First-principles data

According to HSE (33% exact exchange) defect energies in mass action, GaP, doped with 10^19 cm⁻³ Be, grown at 1000 °C with anion share 0.5 (remark: in holes, at the solubility limit) has a log10 of the doping limit in cm⁻³ of 19.35.

According to HSE (33% exact exchange) defect and phase energies in mass action, N-doped (10^16.35 cm⁻³) ZnSe alloyed with 7% ZnS and grown at 1000 °C with an anion share of 0.18 has a supersaturation of the dopant of -0.227 eV.